Simulation summary

tetragonal BaInAl [I4/mmm, #139] by r2SCAN+SOC → ΔEf -0.32 eV/atom
tetragonal Cu2GaAlTe4 [I-4, #82] by DFT (LDA) → ΔEf -0.26 eV/atom
cubic MnPd2Cu [Fm-3m, #225] by hybrid DFT (HSE06) → ΔEf -0.52 eV/atom
trigonal K2SnSTe2 [P3m1, #156] by optB88-vdW → ΔEf -0.70 eV/atom
orthorhombic Ca2Mg2AsS2Cl [Imm2, #44] by DFT (r2SCAN) → ΔEf -1.77 eV/atom
monoclinic Rh4As4SeS3 [Cm, #8] by MACE-MPA-0+D3(BJ) (machine-learned potential) → ΔEf -0.66 eV/atom
tetragonal CaAuZn2Pb [I4mm, #107] by DFT (r2SCAN) → ΔEf -0.37 eV/atom
Ta3AuZn2 [P4/mmm] by PET-OMat-S (machine-learned potential) → ΔEf -0.01 eV/atom
rhombohedral LiF3 [R-3m, #166] by PET-MAD-S 1.6 (machine-learned potential) → ΔEf -1.33 eV/atom
hexagonal Ba3GaN3 [P6_3/m, #176] by PET-OMat-S+D3(BJ) (machine-learned potential) → ΔEf -0.64 eV/atom
orthorhombic Ca2AgAu5Ga4 [Immm, #71] by r2SCAN+SOC → ΔEf -0.47 eV/atom
Zr3Nb3N4 [R32] by DFT (r2SCAN) → ΔEf -1.38 eV/atom
monoclinic K2Y2SeS3 [Cm, #8] by DFT (r2SCAN) → ΔEf -2.13 eV/atom
InAl4N4As [R3m] by DFT (r2SCAN) → ΔEf -0.81 eV/atom
monoclinic Rb4AuBr2Cl [P2/m, #10] by DFT-PBEsol → ΔEf -1.43 eV/atom
hexagonal Zr6RuIn2 [P-62m, #189] by DFT-PBEsol → ΔEf -0.33 eV/atom
Rb2KNaPt2C4 [Cm] by DFT (r2SCAN) → ΔEf -0.17 eV/atom
hexagonal YZn3Sb3 [P6_3/mmc, #194] by vdW-DF-C09 (remark: doubtful: it includes the strain energy of another functional's geometry) → ΔEf -0.16 eV/atom
monoclinic Ca2PdPtH8 [C2/m, #12] by hybrid DFT (HSE06) → ΔEf -0.49 eV/atom
tetragonal BaMg4Ge3 [P4/mmm, #123] by MS1 → ΔEf -0.42 eV/atom
rhombohedral MgHg3S2Se2 [R3m, #160] by SG4 → ΔEf -0.42 eV/atom
cubic LiScAuTl [F-43m, #216] by DFT (LDA) → ΔEf -0.60 eV/atom
tetragonal MgNiP [P4/nmm, #129] by DFT-PBEsol → ΔEf -0.65 eV/atom
AgCuAl2S4 [I-4] by DFT (r2SCAN) → ΔEf -0.95 eV/atom
monoclinic In2B2O4SeS [Cm, #8] by SevenNet-0 (machine-learned potential) → ΔEf -1.64 eV/atom
cubic RuRhGaGe [F-43m, #216] by MACE-MPA-0 (machine-learned potential) → ΔEf -0.42 eV/atom
orthorhombic BaScCuTe3 [Cmcm, #63] by DFT (r2SCAN) → ΔEf -1.37 eV/atom
TiRh4Al3 [I4/mmm] by MACE-MPA-0 (machine-learned potential) → ΔEf -1.05 eV/atom
orthorhombic ScMoN3 [Cmcm, #63] by DFT (r2SCAN) → ΔEf -1.02 eV/atom
Ca3Mg3Ge2O2 [Fmm2] by MACE-MPA-0 (machine-learned potential) → ΔEf -1.38 eV/atom
monoclinic Ti5Mn3Ge4 [C2/m, #12] by PET-OMat-S (machine-learned potential) → ΔEf -0.53 eV/atom
tetragonal Al4NPSbAs [I-4, #82] by hybrid DFT (HSE06) → ΔEf -0.62 eV/atom